Compound	Symmetry	System	Functional	Remark	Result	experiment
triclinic C26H8Br2F14N2O4	#2	at 0.5 GPa	DFT (LDA)	doubtful	mh* (harmonic average over directions) 4.680 m0	-
tetragonal germanium (Ge)	#96	+1% biaxial strain in the (001) plane, other dimensions held	r2SCAN+rVV10	-	mh* (harmonic average over directions) 0.296 m0; strain-induced change in total energy 2.449 meV per atom; mean in-plane stress σ∥ (positive = tensile) 1.859 GPa	unstrained Ge (Fd-3m): hole mass 0.34 m_e (density-of-states, split-off band included)
K2TeI6	R-3	-	rVV10	doubtful	mh* (harmonic average over directions) 1.270 m0	-
monoclinic K3 Nb2 S11	#15	-	DFT (LDA)	doubtful	mh* (harmonic average over directions) 4.488 m0	-
rhombohedral Al3 As3 In4 P4	#160	at 1 GPa	DFT-r2SCAN	-	mh* (harmonic average over directions) 0.284 m0	-
orthorhombic Mg2 N3 P1	#64	-	DFT-PBEsol	doubtful	mh* (harmonic average over directions) 0.916 m0	-
monoclinic Ba2 Bi1 O6 Ta1	#12	+3% biaxial strain in the (010) plane, other dimensions held	DFT-PBEsol	doubtful	mh* (harmonic average over directions) 0.450 m0	-
Lu2S3	Pnma	+2% uniaxial strain along [001], other dimensions held	DFT-r2SCAN	-	mh* (harmonic average over directions) 0.526 m0; strain-induced change in total energy 2.448 meV per atom; uniaxial stress (tension positive) 2.172 GPa	-
CsLiTeBr4Cl2	C2	-	DFT (LDA)	doubtful	mh* (harmonic average over directions) 8.491 m0	-
tetragonal Cd1 Mg1 S4 Zn2	#121	+2.25% biaxial strain in the (001) plane	DFT-PBEsol	-	mh* (harmonic average over directions) 0.480 m0; strain-induced change in total energy 4.163 meV per atom; mean in-plane stress σ∥ (positive = tensile) 1.433 GPa	-
antifluorite dimagnesium carbide	-	-	PBEsol+D3(BJ)	-	mh* (harmonic average over directions) 0.678 m0	-
tetragonal Al1 As8 Ga3 In4	#115	-	DFT-r2SCAN	-	mh* (harmonic average over directions) 0.088 m0; median energy of optical transitions 4.137 eV	-
trigonal Al2 O6 W1	#162	-	TASK	-	mh* (harmonic average over directions) 0.831 m0	-
NaAgMnTe2	Cm	-	DFT-PBEsol	doubtful	mh* (harmonic average over directions) 0.304 m0	-
hexagonal Bi1 H1 In1 Na1	#186	-	r2SCAN-L	-	mh* (harmonic average over directions) 0.077 m0	-
trigonal Cd2 Mg6 S5 Te3	#156	-1% biaxial strain in the (0001) plane	r2SCAN+rVV10	-	mh* (harmonic average over directions) 0.372 m0	-
hexagonal B2 N3 Sc1	#176	-	rVV10	-	mh* (harmonic average over directions) 1.186 m0	-
cubic tristrontium tungstate (Sr3WO6)	#225	at 3 GPa	DFT (LDA)	doubtful	mh* (harmonic average over directions) 1.625 m0	-
orthorhombic Ga1 O8 Pb4 Ta1	#65	on the lattice of Ba4GaTaO8	mBJ	-	mh* (harmonic average over directions) 0.639 m0	-
monoclinic Mo4 S1 Se3 Te4	#8	+3.6% shear strain between [010] and [100]	rev-vdW-DF2	-	mh* (harmonic average over directions) 1.845 m0; strain-induced change in total energy 1.702 meV per atom; shearing stress 0.645 GPa	-
Al2Se5	C2/m	at 4.5 GPa	DFT (LDA)	-	mh* (harmonic average over directions) 0.766 m0	-
tetragonal Cs1 Na2 Se4 Ta1	#121	-	AK13	-	mh* (harmonic average over directions) 2.679 m0	-
Sr2ScAuO6	Fm-3m	at 9 GPa	mTASK	doubtful	mh* (harmonic average over directions) 2.116 m0	-
LaLuGeN2O2	P3m1	-	DFT-r2SCAN	-	mh* (harmonic average over directions) 1.653 m0	-
cubic Cs2 F6 Li1 N1	#225	-	DFT (LDA)	doubtful	mh* (harmonic average over directions) 4.299 m0	-
Mg4MnSTe4	I-4	-	AM05	doubtful	mh* (harmonic average over directions) 0.541 m0	-
rhombohedral F3 H3 Mo1	#160	at 8 GPa	DFT (LDA)	-	mh* (harmonic average over directions) 1.452 m0	-
In2ScB2N5	R3m	-	DFT-r2SCAN	doubtful	mh* (harmonic average over directions) 0.580 m0	-
Rb2SBr4	I4/mmm	+4.5% shear strain between [100] and [001]	PBEsol+D3	doubtful	mh* (harmonic average over directions) 4.393 m0	-
monoclinic Cd1 Se3 Te2 Zn4	#8	-0.8% biaxial strain in the (001) plane	DFT-r2SCAN	doubtful	mh* (harmonic average over directions) 0.489 m0	-
rhombohedral Au1 O2 Sc1	#166	on the lattice of AgScO2	DFT-r2SCAN	-	mh* (harmonic average over directions) 0.412 m0; arithmetic mean of the Voigt and Reuss shear moduli 48.48 GPa; E_VRH 131.1 GPa; c11 218.9 GPa; c12 77.49 GPa	-
cubic K3 O4 Sb1	#218	-	BLYP+D3	doubtful	mh* (harmonic average over directions) 8.117 m0	-